Computed values

r2SCAN+D3(BJ) run on InGaPAs [P1, triclinic], neutral arsenic antisite on the indium site (As_In) (next to 3 As and 1 P), 24-atom simulation cell, with respect to the elemental phases (remark: doubtful: it includes the strain energy of another functional's geometry) finished: energy of formation = 2.10 eV
RPBE run on GaAl5PAs5 [Pm, monoclinic], neutral gallium antisite on the aluminum site (Ga_Al) (site 1 of 5), 24-atom simulation cell, with respect to the elemental phases (remark: doubtful: it includes the strain energy of another functional's geometry) finished: energy of formation = 0.33 eV
PET-OMAD-S (machine-learned potential) run on TaWSSe3 [P3m1, trigonal], neutral sulfur vacancy (V_S), 24-atom simulation cell, with respect to the elemental phases (remark: doubtful: it includes the strain energy of another functional's geometry) finished: energy of formation = 3.31 eV
GGA-PBEsol run on MoPO5 [P4/n, tetragonal], neutral molybdenum vacancy (V_Mo), 28-atom simulation cell, with respect to the elemental phases finished: energy of formation = 9.73 eV
WC run on Ge5SiN8 [I-4], neutral Cu interstitial, 28-atom cell, from the pure elements (remark: doubtful: it includes the strain energy of another functional's geometry) finished: energy of formation = 5.66 eV
GGA-PBEsol run on α-quartz SiO2, neutral oxygen self-interstitial (O_i), supercell size: 27 atoms, chemical potential limit: O-rich finished: energy of formation = 2.01 eV
GGA-PBE run on IrPtSi2 [P2_1/m, monoclinic], neutral iridium vacancy (V_Ir), 32-atom simulation cell, with respect to the elemental phases finished: energy of formation = 2.29 eV
GGA-PBEsol run on β′-Ni2TiAl, neutral aluminum vacancy (V_Al), 32-atom simulation cell, with respect to the elemental phases finished: energy of formation = 3.44 eV